* YMnSi (space group P4/nmm), double counting: fixed, kelvin: 600: PBEsol+DMFT at 600 K with a fixed double counting, paramagnetic paramagnet's gap by DMFT 0.0 eV, paramagnet's largest lasting local moment along one axis by DMFT 3.1 μB, largest instantaneous local moment along one axis by DMFT 3.33 μB
* cubic Ba2CrRuO6 (space group Fm-3m), double counting: following, kelvin: 600: PBEsol+DMFT at 600 K, paramagnetic paramagnet's gap by DMFT 1.3 eV, paramagnet's largest lasting local moment along one axis by DMFT 2.9 μB, largest instantaneous local moment along one axis by DMFT 3.04 μB
* D022 VNi3, double counting: fixed, kelvin: 600: PBEsol+DMFT at 600 K with a fixed double counting, paramagnetic paramagnet's gap by DMFT 0.0 eV, mass enhancement by DMFT 1.4, electronic heat capacity coefficient γ by DMFT, per formula unit 7.3 mJ/(mol K²), paramagnet's largest lasting local moment along one axis by DMFT 0.2 μB, largest instantaneous local moment along one axis by DMFT 1.89 μB
* 2H-BaCoO3, u: 10.5, double counting: following, kelvin: 600: PBEsol+DMFT at 600 K with U = 10.5 eV, paramagnetic paramagnet's gap by DMFT 0.0 eV, mass enhancement by DMFT 4.0, electronic heat capacity coefficient γ by DMFT, per formula unit 53.7 mJ/(mol K²), paramagnet's largest lasting local moment along one axis by DMFT 0.9 μB, largest instantaneous local moment along one axis by DMFT 1.58 μB
* tetragonal LiCo3Rh4 (space group P4/mmm), double counting: fixed, kelvin: 600: PBEsol+DMFT at 600 K with a fixed double counting, paramagnetic paramagnet's gap by DMFT 0.0 eV, mass enhancement by DMFT 3.4, electronic heat capacity coefficient γ by DMFT, per formula unit 280.7 mJ/(mol K²), paramagnet's largest lasting local moment along one axis by DMFT 1.7 μB, largest instantaneous local moment along one axis by DMFT 1.99 μB
* cubic Mn3AlC (space group Pm-3m), double counting: fixed, kelvin: 600: PBEsol+DMFT at 600 K with a fixed double counting, paramagnetic paramagnet's gap by DMFT 0.0 eV, paramagnet's largest lasting local moment along one axis by DMFT 2.2 μB, largest instantaneous local moment along one axis by DMFT 2.77 μB
* hexagonal Ba2FeReO6 (space group P63mc), double counting: following, kelvin: 600: PBEsol+DMFT at 600 K, paramagnetic paramagnet's gap by DMFT 0.0 eV, paramagnet's largest lasting local moment along one axis by DMFT 4.7 μB, largest instantaneous local moment along one axis by DMFT 4.69 μB
* Heusler Co2TiSn (space group Fm-3m), double counting: fixed, kelvin: 600: PBEsol+DMFT at 600 K with a fixed double counting, paramagnetic paramagnet's gap by DMFT 0.0 eV, mass enhancement by DMFT 2.1, electronic heat capacity coefficient γ by DMFT, per formula unit 26.1 mJ/(mol K²), paramagnet's largest lasting local moment along one axis by DMFT 0.6 μB, largest instantaneous local moment along one axis by DMFT 1.59 μB
* hexagonal VMnB4 (space group P6/mmm), double counting: fixed, kelvin: 600: PBEsol+DMFT at 600 K with a fixed double counting, paramagnetic paramagnet's gap by DMFT 0.0 eV, paramagnet's largest lasting local moment along one axis by DMFT 2.2 μB, largest instantaneous local moment along one axis by DMFT 2.75 μB
* cubic Na2TcO4 (space group Fd-3m), double counting: following, kelvin: 600: PBEsol+DMFT at 600 K, paramagnetic paramagnet's gap by DMFT 0.0 eV, mass enhancement by DMFT 1.7, electronic heat capacity coefficient γ by DMFT, per formula unit 36.1 mJ/(mol K²), paramagnet's largest lasting local moment along one axis by DMFT 0.7 μB, largest instantaneous local moment along one axis by DMFT 1.74 μB
* tetragonal Fe4NiAl8 (space group I4/mmm), double counting: fixed, kelvin: 600: PBEsol+DMFT at 600 K with a fixed double counting, paramagnetic paramagnet's gap by DMFT 0.0 eV, mass enhancement by DMFT 1.2, electronic heat capacity coefficient γ by DMFT, per formula unit 5.8 mJ/(mol K²), paramagnet's largest lasting local moment along one axis by DMFT 0.1 μB, largest instantaneous local moment along one axis by DMFT 1.60 μB
* filled skutterudite CaFe4P12, double counting: fixed, kelvin: 600: PBEsol+DMFT at 600 K with a fixed double counting, paramagnetic paramagnet's gap by DMFT 0.0 eV, mass enhancement by DMFT 1.3, electronic heat capacity coefficient γ by DMFT, per formula unit 31.9 mJ/(mol K²), lasting local moment by DMFT 0.3 μB, instantaneous local moment by DMFT 1.57 μB